HSE predicts that a Zr–F defect pair (Zr_La–F_O) in hexagonal lanthana (in its lowest form at each charge) (remark: not checked against measurements) has a change in defect formation energy at -1.5% volumetric strain under hydrostatic deformation, charge state 0 of -2 meV, a change in defect formation energy at +1.5% volumetric strain under hydrostatic deformation, charge state 0 of -17 meV, a formation energy at +2% (001) biaxial strain relative to the unstrained crystal, q = 0 of -103 meV, a change in defect formation energy at -1% strain under uniaxial stress along [100] for charge state 0, most favorable orientation of -32 meV and a change in defect formation energy at +1% strain under uniaxial stress along [100] for charge state 0, most favorable orientation of -52 meV.
r2SCAN on HSE06 geometries gives As on N's site next to P on N's site in wurtzite GaN (P63mc) (charge +1, spin 1/2, about C1 symmetry, nucleus: Ga with 3 N at 1.92 to 1.93 Å and 1 P at 2.28 Å, 5.04 Å from the atom with the most spin) (remark: the isotropic part lacks core polarization; in a test radical the isotropic part was over 25% off the all-electron value) an isotropic hf interaction constant a of ⁶⁹Ga of 76.6 MHz and a ⁶⁹Ga anisotropic hyperfine parameter b (A∥ = a + 2b) of 21.4 MHz.
rev-vdW-DF2 gives an ordered monolayer of the sulfonic acid C4H10O3S (R-SO3H → RSO3* + ½ H2, R = butyl) on bare TiN(100) surface (4.48 molecules per nm², 2 per cell) a number of gauche defects in the tails of 0 per cell, a mean number of adsorbate–substrate bonds of 2 per molecule and an average O(molecule)–Ti(surface) bond distance of 2.07 Å.
r2SCAN-D4//ωB97X-D3(BJ) predicts that the gas-phase protolysis MoHCp2F + HF → MoCp2F2 + H2 (remark: the same calculation in ωB97M-V missed its lab check on activation energies) has an activation enthalpy ΔH‡ at 298 K for the singlet pathway from isolated reactants of 157.3 kJ mol⁻¹.
optB86b-vdW gives a bilayer of H-WSTe (S-W-Te from the bottom) midway between AbA BcB and AbA CaC stacking (sites lettered from the bottom, anions in capitals) (remark: not checked against measurements; rough, as the gap is nearly or fully closed; sensitive to the choice of valence shells) an E − E(AbA BcB) of 25.20 meV per unit cell and a vdW gap d_vdW (atomic plane to atomic plane) of 3.369 Å.
RPBE ΔSCF on r2SCAN+rVV10 geometries gives a surface Co atom (bonded to 9 Co, and to O of the adsorbate; 0.2 Å above the adsorbate-free surface's top heavy atom; one of 2 alike) beside intact adsorbed O3 on pristine cobalt (0001) substrate (coverage 1.19 per nm²) (remark: its calibration, in a metal, may not carry over; at best metastable, as a reacted form is lower; about the mean of a spin-split line) an E_B(Co 2p3/2) (E_F = 0, calibrated to one experimental line) of 778.37 eV.
r2SCAN+rVV10 predicts that a shorted capacitor of polar (Pca21) Hf0.5Zr0.5O2 (111) between Ir(111) electrodes (6 cation planes thick, ordered alloy, fcc Ir strained to fit the film, abrupt single-domain model, polarization counted from cubic fluorite, with 1 O added for each outermost cation at its top interface, polarized toward the top interface) (remark: not checked against measurements) has a shift in the top-electrode electron injection barrier, referenced to the stoichiometric interface of 0.89 eV.
TASK on r2SCAN geometries gives GaN (space group P63mc) with 1.39% Sn occupancy of the N sites (6.1×10²⁰ Sn atoms per cm³) (periodic array of neutral dopants, at the undoped r2SCAN lattice, no spin-orbit coupling) (remark: not checked against measurements) a Sn character of the CBM of 0.5 % and a CB edge exchange splitting (minority spin minus majority spin) of 0.008 eV.
DD-r2SCAN predicts that an O-on-As substitution in GaAs (gallium arsenide) (net spin 1 μB at charge 0 and 0 μB at charge -1) (remark: one charge is never the lowest (negative U)) has an offset ΔQ of the potential energy curve minima for charge states 0 and -1 of 10.78 amu^½ Å and a largest atomic displacement between the 0 and -1 charge states of 1.04 Å.
r2SCAN+rVV10//rev-vdW-DF2 gives the elementary reaction SiHCl3* → SiCl3* + H* on the Si-terminated (111) surface of C54-phase TiSi2 at a preadsorbed F coverage of 13.2 nm⁻² (1.36 nm² cell) (remark: the same calculation in rev-vdW-DF2 missed its lab check on clean surfaces' barriers; the surface itself rearranges; the layer rearranges into a lower form than its reference; the barrier may be too high, as the path starts above the reactants' lowest state; counts from the reactant's rearranged layer; the top may be too high, as its layer is in a higher form than the reactant's; the search may have missed a lower arrangement of the layer; may include a further rebuilding of the surface; the layer is metastable) an activation energy (E_a) relative to the adsorbed reactant state of 2.37 eV.
r²SCAN predicts that an O atom (bonded to 2 Ga and 1 Zn; to 2 Ga and 2 Zn without the defect; 3.52 Å from the defect) at interstitial H (charge -1; as a hydroxyl; nearest metals Zn at 2.4 Å, Zn at 2.5 Å, In at 2.7 Å, In at 3.0 Å and Zn at 3.1 Å) in amorphous In-Ga-Zn-O (In:Ga:Zn = 5:1:3) (remark: not checked against measurements; a learned potential made the glass; it may ionize in a larger cell; metals trap two of the electrons, and in HSE06 such forms are almost never as stable as charge +1; without the cell's charged background, about 0.2 eV higher per unit of positive charge; with the core hole its sign may differ) has an initial-state O 1s core-level binding energy shift relative to the O average in the defect-free film of -0.52 eV and a change in the atom's initial-state O 1s binding energy on introducing the defect of -0.93 eV.
RPBE at r2SCAN's lattice predicts that Ag on Zn's site next to S on O's site in wurtzite ZnO (P63mc) (charge 0, nearly C3v symmetry, local vibrational mode: the highest of 3, mainly a stretch of Ag-S, in a phonon gap) (remark: its lab check passed, but had no case like this) has a vibrational frequency in the harmonic approximation of 332 cm⁻¹.
G0W0@ωB97X-D3(BJ)//ωB97X-D3(BJ) gives gaseous GeCl2(thf) (name: dichloro(tetrahydrofuran)germanium) (remark: not checked against measurements) a binding energy of the occupied level numbered 18 from the HOMO, degenerate sets counted once of 20.6 eV, a binding energy of the occupied level numbered 19 from the HOMO, degenerate sets counted once of 20.7 eV, a binding energy of the occupied level numbered 20 from the HOMO, degenerate sets counted once of 23.9 eV, a binding energy of the occupied level numbered 21 from the HOMO, degenerate sets counted once of 24.3 eV, a binding energy of the occupied level numbered 22 from the HOMO, degenerate sets counted once of 24.4 eV and a binding energy of the occupied level numbered 23 from the HOMO, degenerate sets counted once of 25.9 eV.
GGA-PBEsol predicts that the band of the bend of OH bonded to Al and In (mixed with the bend of OH bonded to Ga and In; the higher in wavenumber of 2 such; one mode per cell) at the reacting site after the step O-H* + O-AlCl2* → (O)2AlCl* + HCl (earlier: AlCl3 monomer binds at O-H and loses Cl as HCl) on amorphous InGaZnO4 with a surface OH density of 6.9 nm⁻² (1.2 nm² cell) (remark: such values missed their lab check in r2SCAN+rVV10; one small patch, and a learned potential made the glass; other bonds also changed, which the equation doesn't show; the product may have lower forms) has a vibrational frequency in the harmonic approximation of 725 cm⁻¹.
binary-encounter-Bethe (BEB) theory on Hartree-Fock orbitals with an ωB97M-V threshold gives gaseous As(SH)2 (name: bis(sulfanyl)arsenic) (remark: this method missed its lab check) a peak electron-impact TICS of 12.0 Å².
optB88-vdW//rev-vdW-DF2 gives the dissociation step Mo(NH2)(PF3)4(ad) → Mo(NH2)(PF3)3(ad) + PF3(ad) on β-Mo2N(001) with mixed Mo/N termination (remark: the same calculation in rev-vdW-DF2 missed its lab check; only an estimate, as no saddle converged) an activation energy (E_a) relative to the adsorbed reactant state of 0.08 eV.